Computed values

reaction Ru(CH3)Cp(CO)2* → Ru(CH3)Cp(CO)* + CO* on Ru(0001) precovered with 7.5 NH per nm², slab area 1.59 × 10⁻¹⁴ cm² per cell | harmonic transition-state theory on RPBE//rev-vdW-DF2 (remark: the layer has a lower arrangement that the search missed; may be too fast, as any rise to the separated fragments isn't counted; the reactant is unbound in this method, so this means little) | 200 °C forward rate constant, log10(k/s⁻¹): 11.2 | 300 °C forward rate constant, log10(k/s⁻¹): 11.5 | 400 °C forward rate constant, log10(k/s⁻¹): 11.7
reaction Rh(MeCp)(chd)* + H* → Rh(chd)* + MeCpH* on Rh(100), MeCpH: 1-methylcyclopentadiene, chd: 1,3-cyclohexadiene | harmonic transition-state theory on r2SCAN+rVV10//rev-vdW-DF2 (remark: the same calculation in rev-vdW-DF2 missed its lab check on barriers; an adsorbed state has a lower form, perhaps behind a barrier; the path may rise further; only an estimate, as no saddle converged) | 200 °C forward rate constant per site at unit coverages, log10(k/s⁻¹): 10.5 | 300 °C forward rate constant per site at unit coverages, log10(k/s⁻¹): 10.9 | 400 °C forward rate constant per site at unit coverages, log10(k/s⁻¹): 11.2
the reaction Ir(CH2CHCH2)(CO)3* + O* → Ir(CH2CHCH)(CO)3* + OH* on Ir(211) precovered with 7.7 O per nm², 1.82 nm² cell | harmonic transition-state theory on RPBE//rev-vdW-DF2 (remark: an adsorbed state may be short-lived; it may split as it lands; only an estimate, as no saddle converged; may be too fast, as any rise to the separated fragments isn't counted) | 200 °C forward rate constant per site at unit coverages, log10(k/s⁻¹): 0.5 | 300 °C forward rate constant per site at unit coverages, log10(k/s⁻¹): 2.7 | 400 °C forward rate constant per site at unit coverages, log10(k/s⁻¹): 4.2